Computed values

| crystal | symmetry | case | method | remark | result |
|---|---|---|---|---|---|
| Si | No. 227 | ordered alloy with Ge substituting for 1 of 2 Si atoms, cell formula SiGe, SG F-43m, charge 0, shear plane (111), shear direction [11-2], other σij = 0 | GGA-PBEsol | - | true shear stress τ at γ = 35% 5.42 GPa |
| hexagonal AlN | No. 186 | hexagonal wurtzite, shear plane (11-20), shear direction [0001], cell otherwise free to deform | RPBE | past the first instability in r2SCAN | true shear stress τ at γ = 28% 25.6 GPa; true shear stress τ at γ = 29.2% 25.6 GPa; true shear stress τ at γ = 31.5% 25.3 GPa; true shear stress τ at γ = 35% -8.29 GPa |